Relaxed structures from a DFT study of these cases:
- HfCl4 adsorbed on a full inhibitor layer of phenylphosphonic acid (bound by PhPO3H2 + OH* → PC6H5O3* + H* + H2O; 3.3 per nm²) on amorphous HfO2 with 6.7 OH per nm²
- the reaction [C6H6O3P]* + HfCl4 → Cl* + [C6H6O3P]HfCl3* at a full inhibitor layer of phenylphosphonic acid (bound by PhPO3H2 + OH* → PC6H5O3* + H* + H2O; 3.3 per nm²) on amorphous HfO2 with 6.7 OH per nm²
- the reaction O-H* + HfCl4 → O-HfCl3* + HCl at a full inhibitor layer of phenylphosphonic acid (bound by PhPO3H2 + OH* → PC6H5O3* + H* + H2O; 3.3 per nm²) on amorphous HfO2 with 6.7 OH per nm²
- HfCl4 adsorbed on a full inhibitor layer of phenylphosphonic acid (bound by PhPO3H2 + OH* → PC6H5O3* + H* + H2O; 3.3 per nm²), less one molecule per cell, on amorphous HfO2 with 6.7 OH per nm²
- the reaction [C6H5O3P]H* + HfCl4 → [C6H5O3P]HfCl3* + HCl at a full inhibitor layer of phenylphosphonic acid (bound by PhPO3H2 + OH* → PC6H5O3* + H* + H2O; 3.3 per nm²), less one molecule per cell, on amorphous HfO2 with 6.7 OH per nm²
- the reaction HfCl4 → HfCl3* + Cl* at a full inhibitor layer of phenylphosphonic acid (bound by PhPO3H2 + OH* → PC6H5O3* + H* + H2O; 3.3 per nm²), less one molecule per cell, on amorphous HfO2 with 6.7 OH per nm²
- the reaction O-H* + HfCl4 → O-HfCl3* + HCl at a full inhibitor layer of phenylphosphonic acid (bound by PhPO3H2 + OH* → PC6H5O3* + H* + H2O; 3.3 per nm²), less one molecule per cell, on amorphous HfO2 with 6.7 OH per nm²

They can include metastable forms and reference structures, such as a clean host or a free molecule. Learned potentials proposed many of the starting structures, and made any amorphous part.

A slab (C24Cl4H34Hf29O71P4), relaxed in r2SCAN+rVV10 with the first 49 atoms held:
166
Lattice="11.0452 0 0 -0.3012 10.8186 0 0 0 32.5" pbc="T T F"
H 3.936 6.808 6
O 4.147 7.473 6.655
H 0.503 1.544 7.021
H 2.618 3.776 7.005
O 1.034 0.885 7.479
O 1.971 3.436 7.627
H 6.892 8.544 7.691
O 1.544 9.102 7.869
O 9.528 8.735 8.066
Hf 3.057 7.979 8.209
H 4.377 10.627 8.22
O 2.018 6.307 8.3
O 4.565 9.685 8.312
O 6.901 8.257 8.61
Hf -0.088 9.996 8.559
O 10.165 4.413 8.75
Hf 2.333 1.742 8.914
O 4.261 1.958 8.916
Hf 1.026 4.792 8.981
H 6.879 6.044 8.958
O 9.872 0.572 9.287
O 6.962 5.309 9.578
O 7.571 2.533 9.751
Hf 8.725 8.243 9.782
O 1.72 0.124 9.932
Hf 5.617 9.168 10.042
O 1.548 3.061 10.13
Hf 8.717 4.309 10.109
O 3.958 7.954 10.117
Hf 5.618 2.347 10.356
O 9.403 6.454 10.389
O 10.53 9.066 10.431
O 5.564 0.263 10.567
Hf 8.797 1.012 10.78
O 7.66 9.826 10.836
O 0.983 5.385 10.872
O 5.046 4.194 10.951
O 6.887 7.56 10.973
O 9.74 2.813 11.216
Hf 6.206 5.764 11.69
O 1.466 8.172 11.661
Hf 0.733 10.249 11.7
Hf -0.152 6.857 11.828
Hf 0.517 3.438 11.92
O 7.726 4.499 11.956
O 4.279 2.079 12.061
O 6.846 1.814 12.203
Hf 3.387 7.977 12.179
O 5.192 9.052 12.168
O 10.065 0.161 12.212
O 1.051 1.488 12.329
O 4.152 6.137 12.359
O 2.881 10.219 12.478
Hf 5.291 0.336 12.658
O 10.283 5.033 12.66
O 9.369 8.078 12.733
Hf 3.967 3.913 12.796
Hf 7.341 8.726 12.776
O 2.048 4.043 13.211
O 6.702 6.912 13.45
Hf 7.574 3.159 13.532
O 5.783 4.426 13.592
O 6.77 10.514 13.557
O 0.522 9.823 13.766
Hf 10.871 1.057 13.971
O 8.962 1.805 14.049
O 0.405 6.837 13.967
O 0.036 3.154 14.215
O 2.932 8.197 14.255
H 5.665 4.888 14.472
Hf 2.412 10.284 14.499
O 4.512 0.324 14.587
O 3.925 2.921 14.679
O 8.148 4.808 14.653
Hf 10.147 5.038 14.689
Hf 10.016 8.516 14.67
O 1.785 1.234 14.906
O 7.903 8.687 14.866
O 6.643 2.088 14.964
Hf 1.937 3.277 15.239
O 9.644 10.466 15.198
Hf 8.025 0.386 15.262
O 3.112 5.354 15.302
Hf 7.384 6.667 15.353
Hf 1.918 6.955 15.434
O 9.401 6.748 15.563
O 5.726 5.696 15.947
Hf 4.987 1.757 16
O 0.771 5.111 16.041
O 0.396 8.195 16.223
O 6.397 0.046 16.414
O 2.445 9.79 16.513
O 9.558 3.935 16.675
O 9.118 1.47 16.841
O 0.518 2.456 16.774
H 0.36 5.035 16.92
O 3.309 3.414 17.023
H -0.014 7.879 17.05
Hf 4.157 5.434 17.063
P 10.101 2.58 17.219
H 6.117 10.341 17.232
O 2.788 6.97 17.377
O 7.291 7.5 17.375
H -0.112 10.074 17.405
O 3.937 0.868 17.618
O 6.184 2.446 17.56
H 8.336 4.107 17.649
P 2.759 10.47 17.835
H 3.069 3.045 17.884
O 7.715 4.244 18.446
C 0.068 10.36 18.43
O 5.29 4.574 18.523
Cl 10.195 6.473 18.463
O 5.083 7.118 18.525
P 6.353 3.514 18.603
P 6.451 7.844 18.572
O 6.074 9.385 18.562
O 3.523 9.448 18.744
H 5.082 9.512 18.691
C 1.328 10.818 18.808
C 10.11 2.689 19.015
H 0.847 3.873 19.04
H 9.142 9.866 19.104
H 8.352 1.518 19.322
Hf 3.135 7.511 19.385
C 10.115 10.254 19.383
H 6.043 0.797 19.503
H -0.111 6.952 19.461
C 0.051 3.449 19.634
Cl 2.838 5.124 19.737
C 9.101 2.14 19.798
H 7.822 5.611 19.945
C 1.858 0.453 20.11
C 7.302 7.688 20.14
C 6.082 2.812 20.227
H 2.84 0.816 20.399
C 5.898 1.436 20.365
C 7.826 6.476 20.588
Cl 1.094 7.905 20.599
H 6.973 9.757 20.648
C 10.363 10.644 20.693
C 0.842 0.378 21.047
C 0.021 3.685 21.002
C 7.368 8.807 20.978
C 9.055 2.375 21.165
H 5.922 4.727 21.209
C 5.846 3.651 21.318
Cl 4.322 7.853 21.438
H 9.591 10.532 21.44
H 0.797 4.287 21.459
C 5.513 0.897 21.587
H 5.048 10.647 21.682
H 8.257 1.945 21.76
C 10.038 3.149 21.768
C 8.385 6.382 21.855
H 1.014 0.719 22.06
H 8.789 5.432 22.18
C 7.922 8.705 22.244
C 5.481 3.11 22.543
C 5.316 1.735 22.679
C 8.428 7.491 22.689
H 10.009 3.325 22.839
H 7.945 9.578 22.887
H 5.303 3.768 23.385
H 5.013 1.317 23.632
H 8.859 7.412 23.68

A slab (C24Cl3H33Hf29O71P4), relaxed in r2SCAN+rVV10 with the first 49 atoms held:
164
Lattice="11.0452 0 0 -0.3012 10.8186 0 0 0 32.5" pbc="T T F"
H 3.936 6.808 6
O 4.147 7.473 6.655
H 0.503 1.544 7.021
H 2.618 3.776 7.005
O 1.034 0.885 7.479
O 1.971 3.436 7.627
H 6.892 8.544 7.691
O 1.544 9.102 7.869
O 9.528 8.735 8.066
Hf 3.057 7.979 8.209
H 4.377 10.627 8.22
O 2.018 6.307 8.3
O 4.565 9.685 8.312
O 6.901 8.257 8.61
Hf -0.088 9.996 8.559
O 10.165 4.413 8.75
Hf 2.333 1.742 8.914
O 4.261 1.958 8.916
Hf 1.026 4.792 8.981
H 6.879 6.044 8.958
O 9.872 0.572 9.287
O 6.962 5.309 9.578
O 7.571 2.533 9.751
Hf 8.725 8.243 9.782
O 1.72 0.124 9.932
Hf 5.617 9.168 10.042
O 1.548 3.061 10.13
Hf 8.717 4.309 10.109
O 3.958 7.954 10.117
Hf 5.618 2.347 10.356
O 9.403 6.454 10.389
O 10.53 9.066 10.431
O 5.564 0.263 10.567
Hf 8.797 1.012 10.78
O 7.66 9.826 10.836
O 0.983 5.385 10.872
O 5.046 4.194 10.951
O 6.887 7.56 10.973
O 9.74 2.813 11.216
Hf 6.206 5.764 11.69
O 1.466 8.172 11.661
Hf 0.733 10.249 11.7
Hf -0.152 6.857 11.828
Hf 0.517 3.438 11.92
O 7.726 4.499 11.956
O 4.279 2.079 12.061
O 6.846 1.814 12.203
Hf 3.387 7.977 12.179
O 5.192 9.052 12.168
O 10.058 0.159 12.211
O 1.042 1.488 12.325
O 4.154 6.135 12.363
O 2.882 10.223 12.489
Hf 5.277 0.335 12.667
O 10.281 5.028 12.657
O 9.372 8.081 12.741
Hf 3.975 3.911 12.81
Hf 7.344 8.73 12.776
O 2.052 4.026 13.206
O 6.718 6.911 13.45
Hf 7.569 3.156 13.535
O 5.789 4.42 13.602
O 6.76 10.51 13.575
O 0.516 9.828 13.753
Hf 10.865 1.057 13.962
O 8.952 1.795 14.046
O 0.39 6.824 13.951
O 0.033 3.154 14.221
O 2.957 8.189 14.237
H 5.681 4.893 14.484
Hf 2.405 10.261 14.52
O 4.517 0.297 14.613
O 3.935 2.874 14.69
O 8.166 4.8 14.666
Hf 10.156 5.044 14.686
Hf 10.023 8.518 14.677
O 1.776 1.216 14.9
O 7.912 8.691 14.867
O 6.639 2.067 14.976
Hf 1.952 3.26 15.239
O 3.16 5.288 15.24
O 9.642 10.47 15.209
Hf 8.017 0.384 15.271
Hf 1.951 6.885 15.349
Hf 7.399 6.677 15.353
O 9.416 6.754 15.596
O 5.746 5.678 15.909
Hf 4.991 1.74 16.029
O 0.805 5.103 16.027
O 0.504 8.22 16.114
O 6.419 0.034 16.494
O 2.486 9.848 16.54
O 9.639 4.003 16.731
O 9.138 1.541 16.817
O 0.555 2.471 16.769
H 0.363 4.991 16.884
O 3.317 3.437 17.037
Hf 4.192 5.418 17.035
H -0.05 10.52 17.037
H 0.401 8.351 17.069
P 10.144 2.614 17.231
O 2.831 6.952 17.224
O 7.176 7.55 17.336
H 6.161 10.386 17.342
O 6.19 2.491 17.571
O 3.879 0.94 17.692
H 8.42 4.157 17.66
H 3.092 3.046 17.892
P 2.744 10.506 17.885
C -0.003 10.468 18.115
H 8.976 9.944 18.318
O 7.809 4.251 18.469
O 5.392 4.655 18.495
O 4.957 7.176 18.527
P 6.428 3.566 18.602
P 6.368 7.801 18.579
O 6.094 9.355 18.773
O 3.518 9.485 18.775
H 5.104 9.523 18.828
C 9.906 10.146 18.839
C 1.208 10.682 18.773
C 10.211 2.658 19.029
H 0.985 3.804 19.046
H 8.921 6.457 18.986
Cl 0.549 7.39 19.154
Hf 2.915 7.52 19.227
H 8.432 1.517 19.348
H 5.842 0.907 19.548
C 0.21 3.346 19.646
C 9.228 2.078 19.822
Cl 2.994 5.168 19.798
C 8.493 6.678 19.953
C 7.263 7.324 20.037
C 6.221 2.897 20.242
C 9.956 10.085 20.225
C 1.237 10.694 20.172
C 5.885 1.556 20.413
H 2.472 0.046 20.697
H 9.072 9.805 20.787
C 0.086 10.409 20.891
C 0.267 3.455 21.029
H 10.113 5.808 21.044
C 9.161 6.315 21.115
C 9.268 2.199 21.204
H 6.505 4.8 21.213
C 6.263 3.752 21.345
C 6.72 7.638 21.289
H 5.77 8.152 21.362
H 1.091 3.988 21.489
Cl 3.215 8.127 21.544
C 5.6 1.063 21.681
H 5.33 0.02 21.807
H 8.486 1.749 21.804
C 10.311 2.887 21.809
H 0.12 10.4 21.973
C 8.612 6.607 22.356
C 7.393 7.274 22.444
C 5.979 3.257 22.609
C 5.649 1.915 22.779
H 10.348 2.976 22.889
H 9.138 6.317 23.258
H 6.965 7.512 23.411
H 6.009 3.923 23.463
H 5.42 1.535 23.767

A slab (C24Cl4H34Hf29O71P4), relaxed in r2SCAN+rVV10 with the first 49 atoms held:
166
Lattice="11.0452 0 0 -0.3012 10.8186 0 0 0 32.5" pbc="T T F"
H 3.936 6.808 6
O 4.147 7.473 6.655
H 0.503 1.544 7.021
H 2.618 3.776 7.005
O 1.034 0.885 7.479
O 1.971 3.436 7.627
H 6.892 8.544 7.691
O 1.544 9.102 7.869
O 9.528 8.735 8.066
Hf 3.057 7.979 8.209
H 4.377 10.627 8.22
O 2.018 6.307 8.3
O 4.565 9.685 8.312
O 6.901 8.257 8.61
Hf -0.088 9.996 8.559
O 10.165 4.413 8.75
Hf 2.333 1.742 8.914
O 4.261 1.958 8.916
Hf 1.026 4.792 8.981
H 6.879 6.044 8.958
O 9.872 0.572 9.287
O 6.962 5.309 9.578
O 7.571 2.533 9.751
Hf 8.725 8.243 9.782
O 1.72 0.124 9.932
Hf 5.617 9.168 10.042
O 1.548 3.061 10.13
Hf 8.717 4.309 10.109
O 3.958 7.954 10.117
Hf 5.618 2.347 10.356
O 9.403 6.454 10.389
O 10.53 9.066 10.431
O 5.564 0.263 10.567
Hf 8.797 1.012 10.78
O 7.66 9.826 10.836
O 0.983 5.385 10.872
O 5.046 4.194 10.951
O 6.887 7.56 10.973
O 9.74 2.813 11.216
Hf 6.206 5.764 11.69
O 1.466 8.172 11.661
Hf 0.733 10.249 11.7
Hf -0.152 6.857 11.828
Hf 0.517 3.438 11.92
O 7.726 4.499 11.956
O 4.279 2.079 12.061
O 6.846 1.814 12.203
Hf 3.387 7.977 12.179
O 5.192 9.052 12.168
O 10.045 0.157 12.225
O 1.031 1.483 12.318
O 4.148 6.133 12.379
O 2.886 10.244 12.484
Hf 5.27 0.333 12.675
O 10.284 5.036 12.654
Hf 3.979 3.896 12.817
O 9.378 8.085 12.751
Hf 7.342 8.74 12.783
O 2.056 4.027 13.206
Hf 7.557 3.145 13.549
O 6.702 6.92 13.46
O 5.794 4.414 13.6
O 6.748 10.517 13.598
O 0.512 9.83 13.764
O 0.391 6.833 13.942
Hf 10.859 1.053 13.969
O 8.944 1.789 14.082
O 0.03 3.156 14.192
O 2.916 8.209 14.176
H 5.703 4.844 14.505
Hf 2.418 10.283 14.518
O 4.523 0.313 14.635
O 8.174 4.799 14.644
O 3.945 2.873 14.697
Hf 10.155 5.032 14.68
Hf 10.026 8.525 14.683
O 1.785 1.224 14.863
O 7.929 8.698 14.851
O 6.64 2.102 15.041
Hf 1.951 3.246 15.232
O 9.654 10.472 15.25
Hf 8.014 0.384 15.307
O 3.104 5.242 15.279
Hf 7.398 6.664 15.35
Hf 1.956 6.889 15.279
O 9.411 6.751 15.579
O 0.799 5.111 16.047
O 5.811 5.548 15.952
Hf 4.995 1.741 16.108
O 0.524 8.112 16.175
O 6.407 0.07 16.526
O 2.419 9.874 16.539
O 0.508 2.418 16.691
O 9.62 3.992 16.709
O 3.435 7.298 16.73
O 9.089 1.537 16.877
H 0.306 4.99 16.875
O 3.347 3.334 17.032
Hf 4.196 5.414 16.991
H 0.64 8.635 16.976
H -0.01 10.378 17.118
P 10.125 2.608 17.218
O 7.144 7.639 17.231
H 3.461 8.027 17.38
H 6.138 10.462 17.398
H 8.316 4.225 17.605
O 6.112 2.54 17.725
O 4.001 0.765 17.791
H 3.126 2.985 17.906
P 2.779 10.382 17.939
C 0.057 10.387 18.198
O 7.629 4.52 18.284
H 9.348 6.745 18.257
H 9.031 9.923 18.463
O 5.176 4.675 18.604
P 6.736 7.922 18.65
P 6.354 3.709 18.654
O 3.403 9.188 18.705
H 1.192 3.65 18.824
O 6.653 9.516 18.788
C 1.268 10.694 18.822
C 10.313 2.714 19.001
O 5.362 7.373 19.018
C 9.966 10.16 18.954
Cl 2.509 5.943 19.074
C 9.182 6.853 19.324
H 8.472 1.747 19.51
C 0.426 3.308 19.509
H 6.162 9.784 19.602
C 7.983 7.392 19.793
C 9.352 2.253 19.891
H 0.032 6.028 19.873
C 1.594 0.092 20.198
H 5.121 1.569 20.191
C 10.148 6.446 20.228
Hf 3.747 7.811 20.318
C 10.018 10.287 20.336
C 6.423 3.275 20.376
H 2.525 0.341 20.699
C 5.636 2.237 20.875
C 0.607 3.473 20.873
H 7.695 4.936 20.858
H 9.135 10.087 20.931
C 0.14 10.72 20.946
H 1.507 3.952 21.242
C 7.778 7.551 21.166
C 9.533 2.403 21.26
C 7.079 4.138 21.251
Cl 4.946 9.689 21.315
H 6.855 7.971 21.542
C 9.933 6.581 21.595
Cl 1.79 8.123 21.587
C 10.672 3.024 21.752
H 8.782 2.023 21.941
Cl 4.622 6.264 21.874
H 0.472 0.046 22.018
C 8.756 7.148 22.063
C 5.512 2.071 22.249
H 10.697 6.255 22.289
H 4.906 1.263 22.639
C 6.947 3.969 22.62
H 10.806 3.142 22.822
C 6.161 2.94 23.12
H 8.59 7.272 23.127
H 7.455 4.651 23.293
H 6.049 2.812 24.19

A slab (C24Cl4H34Hf29O71P4), relaxed in r2SCAN+rVV10 with the first 49 atoms held:
166
Lattice="11.0452 0 0 -0.3012 10.8186 0 0 0 32.5" pbc="T T F"
H 3.936 6.808 6
O 4.147 7.473 6.655
H 0.503 1.544 7.021
H 2.618 3.776 7.005
O 1.034 0.885 7.479
O 1.971 3.436 7.627
H 6.892 8.544 7.691
O 1.544 9.102 7.869
O 9.528 8.735 8.066
Hf 3.057 7.979 8.209
H 4.377 10.627 8.22
O 2.018 6.307 8.3
O 4.565 9.685 8.312
O 6.901 8.257 8.61
Hf -0.088 9.996 8.559
O 10.165 4.413 8.75
Hf 2.333 1.742 8.914
O 4.261 1.958 8.916
Hf 1.026 4.792 8.981
H 6.879 6.044 8.958
O 9.872 0.572 9.287
O 6.962 5.309 9.578
O 7.571 2.533 9.751
Hf 8.725 8.243 9.782
O 1.72 0.124 9.932
Hf 5.617 9.168 10.042
O 1.548 3.061 10.13
Hf 8.717 4.309 10.109
O 3.958 7.954 10.117
Hf 5.618 2.347 10.356
O 9.403 6.454 10.389
O 10.53 9.066 10.431
O 5.564 0.263 10.567
Hf 8.797 1.012 10.78
O 7.66 9.826 10.836
O 0.983 5.385 10.872
O 5.046 4.194 10.951
O 6.887 7.56 10.973
O 9.74 2.813 11.216
Hf 6.206 5.764 11.69
O 1.466 8.172 11.661
Hf 0.733 10.249 11.7
Hf -0.152 6.857 11.828
Hf 0.517 3.438 11.92
O 7.726 4.499 11.956
O 4.279 2.079 12.061
O 6.846 1.814 12.203
Hf 3.387 7.977 12.179
O 5.192 9.052 12.168
O 10.062 0.154 12.21
O 1.031 1.499 12.324
O 4.146 6.134 12.385
O 2.868 10.247 12.494
O 10.26 5.03 12.614
Hf 5.274 0.333 12.677
Hf 3.969 3.902 12.812
O 9.382 8.078 12.759
Hf 7.348 8.714 12.79
O 2.04 4.058 13.23
Hf 7.58 3.132 13.54
O 6.716 6.889 13.47
O 5.794 4.4 13.61
O 6.751 10.491 13.575
O 0.509 9.832 13.765
O 0.412 6.803 13.922
Hf 10.852 1.05 13.972
O 8.946 1.757 14.046
O 0.001 3.167 14.231
O 2.914 8.222 14.21
H 5.691 4.811 14.517
Hf 2.39 10.298 14.53
O 4.512 0.263 14.637
Hf 10.191 5.067 14.604
O 3.92 2.879 14.666
O 8.225 4.723 14.717
Hf 10.034 8.522 14.704
O 1.764 1.259 14.868
O 6.634 2.025 14.936
O 7.918 8.686 14.869
O 9.656 10.465 15.247
Hf 8.003 0.345 15.28
Hf 1.944 3.27 15.26
Hf 1.985 6.874 15.319
O 3.144 5.244 15.353
Hf 7.41 6.622 15.375
O 9.422 6.733 15.543
Hf 4.989 1.781 16.03
O 0.758 5.105 16.018
O 5.829 5.514 16.03
O 0.488 8.09 16.192
O 6.451 0.118 16.571
O 2.041 9.979 16.606
H 0.877 8.851 16.67
O 9.081 1.555 16.802
O 0.484 2.49 16.791
O 3.36 7.234 16.827
H 0.339 4.998 16.887
O 3.294 3.407 17.034
O 9.627 4.016 17.111
Hf 4.234 5.395 17.106
O 7.261 7.509 17.262
P 10.116 2.508 17.361
H 3.521 8.032 17.433
H 6.171 10.414 17.391
O 3.835 0.899 17.533
O 6.032 2.75 17.474
H 8.744 4.196 17.635
H 3.045 3.012 17.88
P 2.829 10.41 17.86
O 3.788 9.274 18.188
O 7.607 4.402 18.567
P 6.625 7.773 18.61
H 5.069 9.306 18.582
P 6.409 3.522 18.731
O 6.122 9.241 18.724
O 5.405 6.828 18.822
H 9.132 6.266 18.894
O 5.081 4.379 18.984
H 9.384 0.285 19.09
C 10.2 2.279 19.123
Cl 2.396 5.651 19.067
H 1.104 8.58 19.242
H 5.126 1.018 19.302
C 1.881 10.597 19.349
H -0.003 4.229 19.465
C 9.795 1.077 19.707
H 2.919 1.759 19.811
C 8.948 6.816 19.807
C 10.716 3.301 19.919
C 7.844 7.665 19.899
C 1.275 9.45 19.87
C 6.524 2.416 20.125
C 2.439 0.864 20.189
C 5.711 1.282 20.17
Hf 4.512 5.732 20.566
H 10.648 6.01 20.835
C 9.785 6.661 20.902
C 9.904 0.911 21.077
C 7.628 8.406 21.065
H 6.789 9.088 21.122
C 7.311 2.738 21.228
H 7.988 3.578 21.175
C 0.993 9.374 21.222
C 5.647 0.507 21.317
C 10.813 3.133 21.293
H 4.709 10.448 21.339
C 2.165 0.773 21.546
Cl 3.833 7.809 21.451
H 9.288 10.797 21.527
H 0.576 8.465 21.624
C 10.408 1.937 21.867
H 0.18 3.924 21.908
Cl 3.337 4.147 21.881
Cl 6.407 5.577 21.911
C 9.522 7.342 22.086
C 1.318 10.427 22.065
H 2.406 1.608 22.19
C 8.465 8.238 22.157
C 6.382 0.874 22.438
C 7.219 1.981 22.387
H 10.493 1.8 22.939
H 10.16 7.187 22.949
H 8.273 8.79 23.07
H 1.141 10.339 23.131
H 6.308 0.289 23.348
H 7.812 2.256 23.251

A slab (C24Cl4H34Hf29O71P4), relaxed in r2SCAN+rVV10 with the first 49 atoms held:
166
Lattice="11.0452 0 0 -0.3012 10.8186 0 0 0 32.5" pbc="T T F"
H 3.936 6.808 6
O 4.147 7.473 6.655
H 0.503 1.544 7.021
H 2.618 3.776 7.005
O 1.034 0.885 7.479
O 1.971 3.436 7.627
H 6.892 8.544 7.691
O 1.544 9.102 7.869
O 9.528 8.735 8.066
Hf 3.057 7.979 8.209
H 4.377 10.627 8.22
O 2.018 6.307 8.3
O 4.565 9.685 8.312
O 6.901 8.257 8.61
Hf -0.088 9.996 8.559
O 10.165 4.413 8.75
Hf 2.333 1.742 8.914
O 4.261 1.958 8.916
Hf 1.026 4.792 8.981
H 6.879 6.044 8.958
O 9.872 0.572 9.287
O 6.962 5.309 9.578
O 7.571 2.533 9.751
Hf 8.725 8.243 9.782
O 1.72 0.124 9.932
Hf 5.617 9.168 10.042
O 1.548 3.061 10.13
Hf 8.717 4.309 10.109
O 3.958 7.954 10.117
Hf 5.618 2.347 10.356
O 9.403 6.454 10.389
O 10.53 9.066 10.431
O 5.564 0.263 10.567
Hf 8.797 1.012 10.78
O 7.66 9.826 10.836
O 0.983 5.385 10.872
O 5.046 4.194 10.951
O 6.887 7.56 10.973
O 9.74 2.813 11.216
Hf 6.206 5.764 11.69
O 1.466 8.172 11.661
Hf 0.733 10.249 11.7
Hf -0.152 6.857 11.828
Hf 0.517 3.438 11.92
O 7.726 4.499 11.956
O 4.279 2.079 12.061
O 6.846 1.814 12.203
Hf 3.387 7.977 12.179
O 5.192 9.052 12.168
O 10.064 0.154 12.209
O 1.032 1.501 12.327
O 4.146 6.134 12.384
O 2.869 10.249 12.493
O 10.261 5.029 12.614
Hf 5.273 0.333 12.677
Hf 3.967 3.902 12.812
O 9.381 8.078 12.758
Hf 7.348 8.712 12.791
O 2.037 4.058 13.232
Hf 7.578 3.132 13.54
O 6.718 6.887 13.469
O 5.792 4.402 13.609
O 6.75 10.49 13.577
O 0.508 9.833 13.765
O 0.413 6.804 13.921
Hf 10.85 1.05 13.972
O 8.944 1.755 14.039
O -0.001 3.166 14.238
O 2.916 8.223 14.209
H 5.69 4.814 14.517
Hf 2.391 10.302 14.529
O 4.512 0.267 14.637
Hf 10.194 5.067 14.603
O 3.917 2.88 14.664
O 8.228 4.721 14.719
Hf 10.033 8.522 14.703
O 1.76 1.26 14.876
O 6.634 2.028 14.939
O 7.917 8.68 14.869
O 9.652 10.464 15.245
Hf 8.001 0.349 15.278
Hf 1.944 3.272 15.262
Hf 1.985 6.878 15.322
O 3.143 5.247 15.354
Hf 7.415 6.619 15.375
O 9.426 6.733 15.542
Hf 4.986 1.787 16.032
O 0.759 5.108 16.017
O 5.829 5.514 16.026
O 0.485 8.092 16.193
O 6.452 0.12 16.573
O 2.05 9.972 16.601
H 0.878 8.854 16.666
O 9.092 1.565 16.79
O 0.493 2.505 16.807
O 3.355 7.236 16.834
H 0.341 5.005 16.887
O 3.308 3.401 17.029
O 9.63 4.025 17.122
Hf 4.236 5.399 17.104
O 7.271 7.495 17.269
P 10.12 2.515 17.365
H 3.522 8.036 17.439
H 6.177 10.418 17.394
O 3.833 0.899 17.533
O 6.037 2.745 17.481
H 8.747 4.202 17.64
H 3.058 3.01 17.876
P 2.833 10.405 17.857
O 3.797 9.275 18.186
O 7.599 4.406 18.577
P 6.628 7.758 18.614
H 5.088 9.302 18.588
P 6.404 3.522 18.737
O 6.135 9.231 18.727
O 5.4 6.822 18.818
H 9.128 6.236 18.922
O 5.071 4.376 18.984
H 9.354 0.284 19.064
C 10.187 2.269 19.126
Cl 2.38 5.638 19.053
H 1.085 8.572 19.2
H 5.139 1.005 19.299
C 1.873 10.583 19.338
H 0.001 4.208 19.497
C 9.765 1.065 19.693
H 2.917 1.735 19.828
C 8.938 6.787 19.833
C 1.252 9.434 19.839
C 10.704 3.279 19.939
C 7.837 7.642 19.914
C 6.515 2.418 20.133
C 2.428 0.84 20.192
C 5.714 1.275 20.172
Hf 4.49 5.725 20.562
H 10.619 5.967 20.879
C 9.761 6.625 20.937
C 9.86 0.883 21.063
C 7.615 8.385 21.078
H 6.779 9.071 21.128
C 7.289 2.749 21.243
H 7.958 3.596 21.196
C 0.95 9.348 21.186
C 5.647 0.5 21.319
C 10.787 3.095 21.311
H 4.717 10.436 21.336
Cl 3.806 7.807 21.43
C 2.134 0.737 21.544
H 9.232 10.766 21.499
H 0.517 8.44 21.573
C 10.366 1.895 21.868
H 0.156 3.874 21.94
Cl 3.308 4.135 21.866
Cl 6.368 5.578 21.932
C 1.271 10.391 22.044
C 9.492 7.309 22.118
H 2.371 1.565 22.2
C 8.44 8.213 22.179
C 6.368 0.877 22.447
C 7.194 1.992 22.403
H 10.44 1.745 22.94
H 10.122 7.151 22.987
H 8.243 8.766 23.09
H 1.075 10.295 23.106
H 7.775 2.275 23.272
H 6.29 0.292 23.357
